r²SCAN+rVV10//rev-vdW-DF2 predicts that SiBr₃CH₃ adsorbed on the Si-terminated C54 TiSi₂(111) surface (remark: the same calculation in rev-vdW-DF2 missed its lab check on binding energies) has a harmonic free energy of adsorption at 10 Pa (200 °C) of 0.82 eV, a harmonic free energy of adsorption at 10 Pa (300 °C) of 1.08 eV and a harmonic free energy of adsorption at 10 Pa (400 °C) of 1.33 eV.
rev-vdW-DF2 gives AlF2I adsorbed on Al-terminated γ-TiAl(110) (remark: this method missed its lab check on binding energies) a harmonic free energy of adsorption at 10 Pa (200 °C) of -0.92 eV, a harmonic free energy of adsorption at 10 Pa (300 °C) of -0.64 eV and a harmonic free energy of adsorption at 10 Pa (400 °C) of -0.37 eV.
r²SCAN+SOC + Boltzmann transport with a constant mean free path predicts that the Rh-Ga compound RhGa₃ (Cmcm) (r2SCAN-relaxed structure, a < c < b) (remark: not checked against measurements) has a transverse orbital magnetoresistance Δρ/ρ (averaged over three axes, with field times mean free path at 100 T nm) of 1.7 %, a transverse orbital magnetoresistance Δρ/ρ (averaged over three axes, with field times mean free path at 1000 T nm) of 46 %, a longitudinal orbital magnetoresistance Δρ/ρ (averaged over three axes, with field times mean free path at 100 T nm) of 0.58 % and a longitudinal orbital magnetoresistance Δρ/ρ (averaged over three axes, with field times mean free path at 1000 T nm) of 15 %.
ωB97M-V//ωB97X-D3(BJ) gives gaseous IrClBr3 (name: tribromochloroiridium) (remark: a ground state's spin is unsure) a ground-state spin multiplicity of 2.
r²SCAN+rVV10 + transition-state theory with a kT/h prefactor predicts that intact Ga–O bond near the amorphous Al₂O₃/amorphous InGaZn₄O₇ interface (0.3 Å into the amorphous InGaZn4O7 from interface 1, total charge 0, reaction: Ga-O + H2 → Ga-H + H-O) (remark: one path at one site in one model; an end point may not be fully relaxed; not checked against measurements) has a log10 of the zero-point-corrected forward rate per second (at 125 °C) of 0.9 and a log10 of the zero-point-corrected forward rate per second (at 400 °C) of 6.0.
DD-PBE0 on HSE06 geometries gives Taᵢ in β-Si₃N₄ (P6₃/m) (charge +3, spin 1, about S6 symmetry, nucleus: Si with 4 N at 1.73 to 1.75 Å, 5.77 Å from the atom with the most spin, mean of 6 alike) (remark: the isotropic part lacks core polarization) an isotropic ²⁹Si hyperfine coupling a of -0.37 MHz and an axial ²⁹Si hyperfine coupling b (A∥ = a + 2b) of -0.10 MHz.
harmonic transition-state theory on rev-vdW-DF2 predicts that CHCCHC* + O* → CCHCC* + OH* on Co(0001) (remark: this method missed its lab check on barriers) has a log10 of the forward rate constant in s⁻¹ (200 °C, per site at unit coverages) of -2.1, a log10 of the forward rate constant in s⁻¹ (300 °C, per site at unit coverages) of 0.6, a log10 of the forward rate constant in s⁻¹ (400 °C, per site at unit coverages) of 2.5 and a log10 of the backward rate constant in s⁻¹ (300 °C, per site at unit coverages) of 6.1.
one-shot HSE06 on r²SCAN+rVV10 orbitals and geometries gives a slab model of the tetragonal HfO₂ (100) surface (P42/nmc, free-standing, 8 cation layers) (indices based on a 3.6 × 3.6 × 5.2 Å unit cell, F substituted for 3 O per 37 Å² on each face, 2 F per O removed) (remark: not checked against measurements) an energy of the crystal that it was cut from relative to the bulk monoclinic (P21/c) phase of 155.5 meV per cation.
r²SCAN ΔSCF on r²SCAN+rVV10 geometries gives an N atom (bonded to 2 H and C, and to Si of the surface) of intact adsorbed MeNH2 on unpassivated silicon (100) in the p(2×2) tilted-dimer structure (adsorbate coverage of 0.85 per nm²) (remark: not checked against measurements) a core-level N 1s binding-energy shift (relative to N bonded to 2 H and C in gaseous MeNH2) of 1.51 eV, an initial-state part of the N 1s shift (relative to N bonded to 2 H and C in gaseous MeNH2) of 4.23 eV and a final-state (screening) part of the N 1s shift (relative to N bonded to 2 H and C in gaseous MeNH2) of -2.72 eV.
PBEsol on HSE06 geometries gives a vacancy of Si in 4H-SiC (P63mc) (4H polytype, charge -1, spin 3/2, on the hexagonal site of Si, about C3v symmetry, nucleus: Si with 4 C at 1.88 to 1.89 Å, 4.74 Å from the atom with the most spin, mean of 3 alike) (remark: the isotropic part lacks core polarization) an isotropic ²⁹Si hyperfine coupling a of 0.54 MHz and an axial ²⁹Si hyperfine coupling b (A∥ = a + 2b) of -0.06 MHz.
r²SCAN with semicore states predicts that an In atom (bonded to 5 O at 2.08 to 2.24 Å) in non-crystalline InGaZnO₄ formed by cooling at 270 kelvin per picosecond (non-defective cell, melt-quench realization 8) (remark: such values missed their lab check, which had only other elements; a learned potential made the glass) has a quadrupole coupling C_Q of ¹¹⁵In of 272 MHz.
HSE06 on r²SCAN geometries gives an O atom (bonded to 1 In and 2 Ga; 2.72 Å from the defect) at an O vacancy (charge 0; the missing O was bonded to 1 In and 2 Ga; nearest metals In at 1.1 Å, Ga at 1.5 Å, Ga at 3.2 Å, Ga at 3.3 Å and Ga at 3.4 Å) in amorphous In-Ga-Zn oxide (In:Ga:Zn = 1:4:1) (remark: such values missed their lab check; a learned potential made the glass; includes a lasting rearrangement of the glass) a quadrupole coupling C_Q of ¹⁷O of 6.03 MHz.
ωB97M-V//ωB97X-D3(BJ) predicts that the gas-phase ion-pair formation e⁻ + Ga(NMe3) → Ga⁻ + NMe3⁺ + e⁻ (remark: not checked against measurements; an atom's spin-orbit lowering may be too small) has a thermochemical threshold energy at 0 K of 7.98 eV.
transition-state theory on r²SCAN+rVV10 predicts that the reaction C5H14NSi* + H2 → SiMe3(NMe2) + H* at a full inhibitor layer of (dimethylamino)trimethylsilane (bound by SiMe3(NMe2) → SiC5H14N* + ½ H2; 1.8 per nm²) on clean Pt(111) surface (surface cell area 1.67 nm², p = 10 Pa) (remark: this method missed its lab check on layers' densities and losses; the loss may only thin the layer) has a log10 of the net rate per site in s⁻¹, ignoring competing reactions (150 °C) of 0.6, a log10 of the net rate per site in s⁻¹, ignoring competing reactions (250 °C) of 1.5, a log10 of the net rate per site in s⁻¹, ignoring competing reactions (350 °C) of 1.9 and a log10 of the net rate per site in s⁻¹, ignoring competing reactions (450 °C) of 2.1.
r²SCAN ΔSCF predicts that an N atom (bonded to 1 N at 1.34 Å and 3 Ti at 1.94 to 2.01 Å; 2.6 Å from the defect's centre; 0.3 Å into the electrode from the electrode's outer plane) at interstitial F (2.3 Å into the electrode from the electrode's outer plane) in a stack of amorphous HfO₂ sandwiched between TiN(001) electrodes with 5.2 additional O atoms/nm² (remark: atoms' shifts narrowly missed their lab check; one small model of the interface; the stack has a lower, rebuilt form; includes a wider rearrangement of the stack; atoms move off their sites; a lower structure may be missing) has a core-level N 1s binding energy (from the Fermi level, calibrated to one measured line) of 397.40 eV and a core-level N 1s binding-energy shift (relative to the mean line inside the electrode without the defect) of 0.11 eV.
ωB97X-D3(BJ) gives the gas-phase ligand-exchange reaction MoO₂I₂ + Al(CH₃)₃ → MoO₂(CH₃)I + Al(CH₃)₂I a reaction entropy at 298 K and 1 bar of 12.7 J/(mol K) and a zero-point contribution to the reaction enthalpy of 2.3 kJ/mol.